First-principles data

- Pu5Nb2O12 in No. 12: r²SCAN capacity for Li down to 0.05 V 402 mAh/g, change of volume with Li down to 0.05 V 64 %